* tetragonal CaMg2Cu2 [I4/mmm, tetragonal], neutral Ca-on-Mg antisite defect, 25-atom cell: r2SCAN mean outward relaxation of the nearest neighbours around the defect 0.123 Å, maximum host-atom displacement Δr_max 0.152 Å
* Cu2CrSe4 [I-42m], sheet, 1 layer: r2SCAN IP 5.09 eV
* monoclinic Sc3Cu7Zn2 [C2/m, monoclinic], neutral vacant Cu site (7-fold site), 36-atom cell, from the pure elements: HSE06 (remark: doubtful: it includes the strain energy of another functional's geometry) ΔE_f 1.19 eV
* monoclinic ScZr2Au6 [C2/m, monoclinic], (100) facet, 4.3 Å film: PBEsol work function 3.65 eV
* hexagonal IrAl2 [P-62m, hexagonal], (10-10) facet, 6.1 Å film: HSE06 (remark: doubtful) electronic density of states near the Fermi level (within about 0.2 eV) 0.355 states/eV per atom
* rhombohedral Zr2AlC [R-3m, rhombohedral], (11-20) facet, 6.6 Å film: MACE-MPA-0 (machine-learned potential) surface energy σ 2.03 J/m²
* tetragonal Ca3Ni4Cu4 [I-42m, tetragonal], Ag-for-Cu substitution, 1 in 12: r2SCAN+rVV10 electronic density of states near the Fermi level (within about 0.4 eV) 0.645 states/eV per atom
* trigonal Cd6Zn6S9Te2Se [P31m, trigonal]: HSE06@PBE calculated energy gap 1.55 eV
* tetragonal RhPt2Ni2Al5 [P4/mmm, tetragonal], (110) facet, 8.3 Å film: HSE06 electronic density of states near the Fermi level (within about 0.2 eV) 0.284 states/eV per atom
* tetragonal Ba2Cu3NiP8 [P-4m2, tetragonal]: LDA (remark: doubtful: it includes the strain energy of another functional's geometry) formation energy per atom -0.56 eV/atom
* ZnCN2 [C2], Ge substituting for N, 1 in 16: r2SCAN+rVV10 substitution energy 4.12 eV
* InGa5P2As4 [Pm]: r2SCAN incompressibility 74 GPa